At the r2SCAN meta-GGA level, Li2FeInO4 (No. 25) shows a volume of 11.7 Å³ per atom.

According to DFT (PBEsol), ZrTa2NbB4 (No. 25) has a product of λ and the phonons' mean square energy of 482 meV² and a logarithmic mean energy of the phonons that couple of 32.9 meV.